{"compound": "NbMn2 Laves phase", "method": "PBE+D3", "remark": "in its own antiferromagnetic order", "magnetic moment [μB per atom]": 0.00}
{"compound": "NbSe3", "space_group": "P21/m", "method": "revPBE+D3", "magnetic moment [μB per atom]": 0.00}
{"compound": "MAX-phase Cr2AlC", "method": "RPBE", "remark": "in its own antiferromagnetic order", "magnetic moment [μB per atom]": 0.00}
{"compound": "tetragonal Mn2B", "space_group": "I4/mcm", "method": "revTPSS", "remark": "in its own antiferromagnetic order", "magnetic moment [μB per atom]": 0.00}
{"compound": "Fe2(SeO3)3", "space_group": "P6_3/m", "method": "vdW-DF3-opt2", "remark": "in its own antiferromagnetic order", "magnetic moment [μB per atom]": 0.00}
{"compound": "SrFe2As2", "space_group": "I4/mmm", "method": "vdW-DF-cx", "remark": "in its own antiferromagnetic order", "magnetic moment [μB per atom]": 0.00}
{"compound": "Cu3Au-type ScPt3", "method": "BEEF-vdW", "magnetic moment [μB per atom]": 0.00}
{"compound": "A15 V3Sn", "method": "hybrid DFT (HSE06)", "remark": "in its own antiferromagnetic order", "magnetic moment [μB per atom]": 0.00}
{"compound": "LiYbW2O8", "space_group": "P2/c", "method": "HSEsol", "magnetic moment [μB per atom]": 0.08}
{"compound": "ScOs2", "space_group": "P63/mmc", "method": "revPBE+D3", "magnetic moment [μB per atom]": 0.00}
{"compound": "CdI2-type CoI2", "method": "rev-vdW-DF2", "remark": "in its own antiferromagnetic order", "magnetic moment [μB per atom]": 0.00}
{"compound": "AuCu3-type YPd3", "method": "BLYP", "magnetic moment [μB per atom]": 0.00}